DFT results

## LaIrAl₄ [Pmma]
r2SCAN results
CIELAB lightness L*: 80
a* (CIELAB colour): 0.00
colour coordinate b*: 1
colour coordinate C* (CIELAB): 1

## Ba₂MgPd₄Ge₃ [P4̄m2]
r2SCAN results
CIELAB lightness L*: 78
a* (CIELAB colour): -2
colour coordinate b*: 17
colour coordinate C* (CIELAB): 17